Crystal & Space group & Theory & Reflectivity (450 nm) [%] & Reflectivity (550 nm) [%] & Reflectivity (633 nm) [%] & Reflectivity (650 nm) [%] \\
\hline
GaZn6Au6 & P6/mmm & r2SCAN & 74 & 75 & 77 & 78 \\
Y2CaGe2 & P4/mbm & r2SCAN & 46 & 44 & 48 & 48 \\
Al9Mg2La & R-3m & r2SCAN & 76 & 76 & 76 & 76 \\
Ir3PdSe8 & C2/m & r²SCAN+rVV10 & 39 & 43 & 46 & 47 \\
CaAuBi & F-43m & r²SCAN+rVV10 & 52 & 47 & 48 & 48 \\
Al2AuRh & Amm2 & r2SCAN & 50 & 55 & 56 & 57 \\
Ti2RuZn & P4/mmm & r2SCAN & 49 & 54 & 58 & 58 \\
Ir2NiSc3 & P4/mmm & r2SCAN & 34 & 44 & 56 & 58 \\
Ga2ScGe & P4/mmm & r2SCAN & 70 & 69 & 67 & 68 \\
Pt2Ni2V & C2/m & r2SCAN & 70 & 67 & 68 & 69 \\
Sc6C2OS3 & C2/m & r2SCAN & 30 & 29 & 18 & 17 \\
RhNiFe & I4mm & r2SCAN & 62 & 60 & 63 & 64 \\
Zn9Rh2Y3 & Immm & r2SCAN & 51 & 62 & 69 & 70 \\
ZnNiSi & Pnma & r2SCAN & 48 & 52 & 55 & 55 \\
GaPd4 & Fdd2 & r2SCAN & 58 & 60 & 62 & 62 \\
Sm5Ge3C & P63/mcm & r2SCAN & 42 & 46 & 42 & 41 \\